Simulation summary

## DyBiV2O8 [I-4m2, tetragonal]
r2SCAN meta-GGA results
net spin moment: 0.4 μB per atom

## FePd8CuNi [Cm]
r2SCAN meta-GGA results
net spin moment: 0.6 μB per atom

## Rb2RuI6(111) surface [Fm-3m, cubic], 19.1 Å thick film
WC results
net spin moment: 0.2 μB per atom

## TiNbO4(100) surface [Pmma, orthorhombic], 7.8 Å thick film
HSE06 hybrid DFT results
net spin moment: 0.2 μB per atom

## NpPd2Ge2(100) surface [I4/mmm, tetragonal], 8.2 Å thick film
HSE06 hybrid DFT results
net spin moment: 0.9 μB per atom

## FeIr2Pd [R3m], (11-20) surface, 6.7 Å film
r2SCAN meta-GGA results
net spin moment: 0.8 μB per atom

## Co4Ni [Immm], (001) surface, 18.3 Å film
HSE06 hybrid DFT results
net spin moment: 1.7 μB per atom

## Mn2Rh3Sb [P-3m1], (10-10) surface, 7.5 Å film
DFT (PBEsol) results
net spin moment: 1.4 μB per atom

## CrIrAl2(110) surface [Fm-3m, cubic], 4.2 Å thick film
BEEF-vdW results
net spin moment: 1.0 μB per atom

## BaFeSi3, (100) film, about 8 Å thick (on the ordered crystal's own axes)
r2SCAN meta-GGA results
net spin moment: 0.5 μB per atom

## PtNiO2(11-20) surface [R-3m, rhombohedral], 4.3 Å thick film
HSE06 hybrid DFT results
remark: not the ground state
net spin moment: 0.3 μB per atom

## TbHO2 [P21/m, monoclinic]
HSE06 hybrid DFT results
net spin moment: 1.5 μB per atom

## TiTaO4, film with its surfaces parallel to the (010) planes, roughly 11 angstroms thick, using the ordered phase's crystallographic axes, outermost oxygen atoms replaced by selenium
r2SCAN meta-GGA results
net spin moment: 0.2 μB per atom

## Zr4CoAg [P4/mmm, tetragonal]
HSE12s results
net spin moment: 0.2 μB per atom

## C14 HfFe2(10-10) surface [P63/mmc, hexagonal], 12.6 Å thick film
r2SCAN meta-GGA results
net spin moment: 1.3 μB per atom

## TiHg [P4/mmm], (101) surface, 14.4 Å film
DFT (PBEsol) results
remark: doubtful
net spin moment: 0.2 μB per atom

## K2RhF6 [P-3m1]
HSE06 hybrid DFT results
net spin moment: 0.1 μB per atom

## MnFe3PtNi3(110) surface [P4mm, tetragonal], 7.3 Å thick film
DFT (PBEsol) results
net spin moment: 1.8 μB per atom

## Sc2RuSn, film with its surfaces parallel to the (110) planes, roughly 9 angstroms thick, using the ordered phase's crystallographic axes, outermost ruthenium atoms replaced by iron
DFT (PBEsol) results
net spin moment: 0.1 μB per atom

## ZrNi5Pt3 [Imm2, orthorhombic]
r2SCAN meta-GGA results
net spin moment: 0.4 μB per atom

## Mn2Ni4Zn3(001) surface [C2/m, monoclinic], 22.1 Å thick film
HISS results
net spin moment: 1.1 μB per atom

## NiAu [P4/nmm], (101) surface, 10.4 Å film
HSE06 hybrid DFT results
remark: doubtful: the cells may be in different spin or electronic states, so their differences needn't come from the stated change
net spin moment: 0.5 μB per atom

## NbMnRuIr(110) surface [F-43m, cubic], 8.7 Å thick film
vdW-DF results
net spin moment: 1.0 μB per atom

## Cu2MnGeS4 [Fmm2, orthorhombic]
optPBE-vdW results
net spin moment: 0.6 μB per atom